orthorhombic VW2TaO8 (space group Cmm2, No. 35) was studied in r²SCAN, where its computed VBM–CBM gap equals 0.00 eV. Within LAK, Na2TaNbO6 (space group P4/mmm) (-1.5% biaxial strain in the (001) plane) is found to have a computed VBM–CBM gap of 2.37 eV. Experiment gives LaZn (Pm-3m) a band gap of 0 eV (B2, a metal, no gap). LaZn (space group Pm-3m) was studied in r2SCAN+rVV10, where its computed VBM–CBM gap equals 0.00 eV. cubic double perovskite MgSr2TeO6 was studied in r²SCAN, where its computed VBM–CBM gap equals 3.44 eV. rhombohedral YTlO3 (space group R32, No. 155) was studied in HSE06, where its computed VBM–CBM gap equals 2.38 eV. monoclinic ordered NiSn0.75Si0.25 (space group Pm, No. 6) (biaxial ε_∥ = -1.5%, (010) plane) was studied in r²SCAN, where its computed VBM–CBM gap equals 0.00 eV. Within HSE06, monoclinic ZrCl4 (space group P2/c, No. 13) (P = 1.5 GPa) is found to have a computed VBM–CBM gap of 4.58 eV. Within PBE0@PBE, orthorhombic ordered Cs0.75Rb0.25F (space group Cmmm, No. 65) (+1.5% [100] uniaxial strain) is found to have a computed VBM–CBM gap of 7.97 eV. monoclinic ordered MnS0.5Se0.5 (space group C2/m, No. 12) ([001] axis strained by +1.6%, remaining dimensions unchanged) was studied in HSE06, where its computed VBM–CBM gap equals 2.34 eV. In experiments on W0.5Mo0.5C (hexagonal, P-6m2), the band gap is 0 eV (a metal, no gap). Within LDA, hexagonal ordered W0.5Mo0.5C (space group P63/mmc, No. 194) is found to have a computed VBM–CBM gap of 0.00 eV. tetragonal LaMn2Ge2C (space group P4/mmm, No. 123) was studied in PBE, where its computed VBM–CBM gap equals 0.00 eV. Within PBE0@PBE, orthorhombic Sn2SiGeO8 (space group Immm, No. 71) is found to have a computed VBM–CBM gap of 3.61 eV.